DFT results

When a Ga dangling bond (two As and one O neighbours) near the interface of Al$_2$O$_3$ on Ga-terminated GaAs(001) (0.8 Å into the GaAs from interface 1, the upper cation-terminated (001) face of GaAs against Al2O3, total charge +1, reaction: Ga-H + H in a bond of the channel → bare Ga + H2) is calculated with HISS (remark: one path at one site in one model; the bonds that change differ from those named; the reactants have a lower arrangement; not checked against measurements), the energy of the reaction's starting state measured from an isolated uncharged dangling bond, H$_2$ in vacuum and a hole at the GaAs valence-band top is -0.96 eV.

We ran DFT-HSE06 on a Ga dangling bond back-bonded to three As atoms near the HfO$_2$/GaAs(110) interface (1.0 Å into the GaAs from interface 2, the lower (110) face of GaAs against HfO2, total charge +1, reaction: Ga-H + H in a bond of the channel → bare Ga + H2) (remark: one path at one site in one model; the bonds that change differ from those named; not checked against measurements) and found that its energy of the reaction's starting state measured from an isolated uncharged dangling bond, H$_2$ in vacuum and a hole at the GaAs valence-band top is -1.25 eV, its energy of the transition structure minus the summed energies of a lone neutral dangling bond, a gas-phase H$_2$ molecule and a hole at the GaAs VB maximum is -0.17 eV and its energy of the final state with respect to the bare neutral dangling bond, a free H$_2$ molecule and a hole at the GaAs valence band maximum is -0.90 eV.